compound  space group  system  method  remark  result
VFe4Pt5  P4/mmm  -  r2SCAN with spin–orbit coupling  -  magnetic anisotropy ΔE 1.7 meV per magnetic atom
ZnMn2O6  #162  -  r2SCAN+U  -  shear modulus μ 42.6 GPa; Young's modulus E 117 GPa; universal anisotropy index A^U 4.5
CdNpI6  #162  -  r2SCAN+rVV10  -  distance to the convex hull 32 meV/atom
MgTe  #160  electron carriers  HSE06 with spin–orbit coupling  -  highest power factor normalised by the relaxation time at 300 K 10 ×10¹⁰ W/(m K² s)
HfN0.5C0.5  #225  random solid solution  DFT (r2SCAN)  -  mixing enthalpy -74.0 meV/atom
Sc4Co2NiIr  #166  recoil-free γ-ray resonance absorption by iridium-193  DFT (r2SCAN)  -  nuclear quadrupole splitting of Ir -0.04 mm/s; EFG Vzz (Ir) -0.28 ×10²¹ V/m²; Ir quadrupolar asymmetry parameter ηQ 0.00
K2MnNp2Se6  #12  -  r2SCAN+rVV10 shifted to the HSE06 gap  -  direct absorption edge (α = 10 μm⁻¹) 2.28 eV
Pb2PuCl8  #12  -  r2SCAN+rVV10 shifted to the HSE06 gap  -  long-wavelength refractive index 2.01; electronic part of the relative permittivity (εel) 4.04; refractive index n (λ = 589 nm) 2.11; birefringence in the long-wavelength limit 0.127; birefringence at 589 nm 0.178; direct absorption edge (α = 1 μm⁻¹) 2.30 eV
BiP4O12  #15  -  hybrid DFT (HSE06)  -  theoretical direct band gap 0.81 eV
2H-Ge  -  H in an interstitial position (H_i)  hybrid DFT (HSE06)  -  transition level ε(-1/+1) measured from the VBM 0.16 eV; transition level ε(-1/+1) measured down from the CBM 0.23 eV
Zr5IrZn4  #123  recoil-free γ-ray resonance absorption by iridium-193  DFT (r2SCAN)  -  nuclear quadrupole splitting of Ir -2.81 mm/s; EFG Vzz (Ir) -18.2 ×10²¹ V/m²; Ir quadrupolar asymmetry parameter ηQ 0.00
CaB2S4  #60  at 300 K  DFT (r2SCAN)  -  median lifetime of phonons carrying heat along the worst-conducting direction 3.4 ps
CaMg14NiO16  Pmmm  -  r2SCAN+U shifted to the HSE06 gap  -  direct absorption edge (α = 10 μm⁻¹) 6.91 eV
Cs3KAu2As2  #6  -  r2SCAN+rVV10  -  modulus of the gold nuclear quadrupole coupling e²Qq/h 709 MHz; maximum gold nuclear quadrupole resonance (NQR) frequency 355 MHz
La2CrPdAs2O2  #115  -  DFT (r2SCAN)  -  universal anisotropy index A^U 0.45
La4IrAu2  #12  recoil-free γ-ray resonance absorption by gold-197  DFT (r2SCAN)  -  nuclear quadrupole splitting of Au 2.85 mm/s; EFG Vzz (Au) 25.6 ×10²¹ V/m²; Au quadrupolar asymmetry parameter ηQ 0.54
La4Ga3Al  #25  -  DFT (r2SCAN)  -  distance to the convex hull 8 meV/atom; density of states at the Fermi level 0.56 per eV per atom; band value of the electronic specific heat coefficient 10.48 mJ/(mol K²)
IrPtGe6S2  #2  -  DFT (r2SCAN)  -  EFG Vzz (Ir) 17.7 ×10²¹ V/m²; Ir quadrupolar asymmetry parameter ηQ 0.32; modulus of the iridium nuclear quadrupole coupling e²Qq/h 349 MHz; maximum iridium nuclear quadrupole resonance (NQR) frequency 177 MHz
MgSc2S4  Fd-3m  Zr on Sc's site, in the growth that favours it most  r2SCAN with HSE06 band edges  further charges may be stable  defect formation energy at the valence band maximum (q = -1) 3.09 eV
Mg2RhAu  #123  recoil-free γ-ray resonance absorption by gold-197  DFT (r2SCAN)  -  nuclear quadrupole splitting of Au -2.37 mm/s; EFG Vzz (Au) -22.4 ×10²¹ V/m²; Au quadrupolar asymmetry parameter ηQ 0.00
Ca2Nb2O7  #4  p-type conduction  HSE06 with spin–orbit coupling  The holes are so heavy that they may hop rather than move in bands, which the calculation assumes  highest power factor normalised by the relaxation time at 600 K 6.1 ×10¹⁰ W/(m K² s)
Sr2FeSnO6  #123  -  DFT (r2SCAN)  -  θCW 625 K
BaAgSb  #194  neutral Sb vacancy (V_Sb), Sb-rich  r2SCAN+rVV10  ends as Ag on Sb's site beside a vacancy of Ag  ΔEf 2.92 eV
Y8PtAg2  C2/m  -  DFT (r2SCAN)  -  density of states at the Fermi level with spin-orbit coupling 0.67 per eV per atom